ordered AuBSe₀.₅S₁.₅ (space group C2) by r²SCAN => highest frozen-ion linear electro-optic coefficient 2.40 pm/V
BaAg2GeSeS3 (space group Cm) by r2SCAN and r2SCAN+rVV10 => highest frozen-ion linear electro-optic coefficient 1.35 pm/V
Ba₂BiScO₅ (space group Cmc2₁) by r²SCAN => highest frozen-ion linear electro-optic coefficient 0.77 pm/V
ordered GeSe₀.₂₅S₀.₇₅ (space group Pm) by r2SCAN and r2SCAN+rVV10 => highest frozen-ion linear electro-optic coefficient 1.57 pm/V
CaMgSnF₆ (space group P312) by r²SCAN => highest frozen-ion linear electro-optic coefficient 0.36 pm/V
TeO₂ (space group Pmc2₁) by r2SCAN and r2SCAN+rVV10 => highest frozen-ion linear electro-optic coefficient 2.75 pm/V
Ba(NH₃)₂(BH₄)₂ (space group Pnc2) by r2SCAN and r2SCAN+rVV10 => highest frozen-ion linear electro-optic coefficient 0.12 pm/V
TiNb₂O₇ (space group Cm) by r²SCAN => highest frozen-ion linear electro-optic coefficient 1.44 pm/V